Computed values

DFT-r2SCAN predicts that CaS3O10 in P21/c, No. 14 has a bandgap pressure coefficient αP of 60.4 meV/GPa, a computed derivative of the band gap with respect to ln V of -1.88 eV, a computed derivative of the smallest direct gap with respect to ln V of -1.83 eV and a bulk modulus (K) of 31.1 GPa. DFT-r2SCAN predicts that Rh2O3 in Pbca, No. 61 has a bandgap pressure coefficient αP of 5.2 meV/GPa, a computed derivative of the band gap with respect to ln V of -1.34 eV, a computed derivative of the smallest direct gap with respect to ln V of -1.24 eV and a bulk modulus (K) of 258 GPa. DFT-r2SCAN predicts that CaMg2As2 in P-3m1, No. 164 has a bandgap pressure coefficient αP of -23.2 meV/GPa, a computed derivative of the band gap with respect to ln V of 1.27 eV, a computed derivative of the smallest direct gap with respect to ln V of -4.93 eV and a bulk modulus (K) of 54.6 GPa. r2SCAN+rVV10 gives Sr4SiP4 in P-43n a bandgap pressure coefficient αP of -22.9 meV/GPa, a computed derivative of the band gap with respect to ln V of 1.25 eV, a computed derivative of the smallest direct gap with respect to ln V of 1.25 eV and a bulk modulus (K) of 54.5 GPa. DFT-r2SCAN predicts that TaN in I41md, No. 109 has a bandgap pressure coefficient αP of 2.5 meV/GPa, a computed derivative of the band gap with respect to ln V of -0.88 eV, a computed derivative of the smallest direct gap with respect to ln V of -0.60 eV and a bulk modulus (K) of 358 GPa. When TaN (phase not stated) is measured, the bulk modulus is 288 GPa. r2SCAN+rVV10 predicts that BaAg2TiSe3S in P1, No. 1 has a bandgap pressure coefficient αP of -43.5 meV/GPa, a computed derivative of the band gap with respect to ln V of 1.71 eV, a computed derivative of the smallest direct gap with respect to ln V of 1.44 eV and a bulk modulus (K) of 39.4 GPa. r2SCAN+U gives Mg2FeWO6 in P21/c, No. 14 a bandgap pressure coefficient αP of -40.1 meV/GPa, a computed derivative of the band gap with respect to ln V of 5.60 eV, a computed derivative of the smallest direct gap with respect to ln V of 5.57 eV, a volume scaling exponent of the magnetic moment of 0.03 and a bulk modulus (K) of 139 GPa. DFT-r2SCAN gives Tl4Si5O12 in C2/c, No. 15 a bandgap pressure coefficient αP of 7.8 meV/GPa, a computed derivative of the band gap with respect to ln V of -0.19 eV, a computed derivative of the smallest direct gap with respect to ln V of -0.45 eV and a bulk modulus (K) of 24.0 GPa. DFT-r2SCAN predicts that K3PtH5 in P4/mbm, No. 127 has a bandgap pressure coefficient αP of -24.7 meV/GPa, a computed derivative of the band gap with respect to ln V of 0.48 eV, a computed derivative of the smallest direct gap with respect to ln V of -0.52 eV and a bulk modulus (K) of 19.5 GPa. r2SCAN+rVV10 predicts that Sr3SbAs in P21/c has a bandgap pressure coefficient αP of 41.4 meV/GPa, a computed derivative of the band gap with respect to ln V of -1.37 eV, a computed derivative of the smallest direct gap with respect to ln V of -1.37 eV and a bulk modulus (K) of 33.0 GPa. DFT-r2SCAN gives Mg3Ta6O11 in P-3m1, No. 164 a bandgap pressure coefficient αP of -8.1 meV/GPa, a computed derivative of the band gap with respect to ln V of 1.66 eV, a computed derivative of the smallest direct gap with respect to ln V of 0.72 eV and a bulk modulus (K) of 204 GPa. DFT-r2SCAN gives NbOsSb in F-43m, No. 216 a bandgap pressure coefficient αP of -5.4 meV/GPa, a computed derivative of the band gap with respect to ln V of 1.05 eV and a bulk modulus (K) of 196 GPa. DFT-r2SCAN predicts that Ca2Ti2O5Se2 in C2/m has a bandgap pressure coefficient αP of 114 meV/GPa, a computed derivative of the band gap with respect to ln V of -9.44 eV, a computed derivative of the smallest direct gap with respect to ln V of -10.1 eV and a bulk modulus (K) of 82.7 GPa. r2SCAN+rVV10 gives Janus SnSeS a bandgap pressure coefficient αP of -22.1 meV/GPa, a computed derivative of the band gap with respect to ln V of 0.56 eV, a computed derivative of the smallest direct gap with respect to ln V of -0.82 eV and a bulk modulus (K) of 25.2 GPa. r2SCAN+U gives gillespite-type BaCrSi4O10 a bandgap pressure coefficient αP of -13.0 meV/GPa, a computed derivative of the band gap with respect to ln V of 1.10 eV, a computed derivative of the smallest direct gap with respect to ln V of 1.10 eV, a volume scaling exponent of the magnetic moment of 0.05 and a bulk modulus (K) of 84.6 GPa. DFT-r2SCAN gives Bi2ZnS4 in C2/m, No. 12 a bandgap pressure coefficient αP of -66.4 meV/GPa, a computed derivative of the band gap with respect to ln V of 2.07 eV, a computed derivative of the smallest direct gap with respect to ln V of 2.38 eV and a bulk modulus (K) of 31.2 GPa.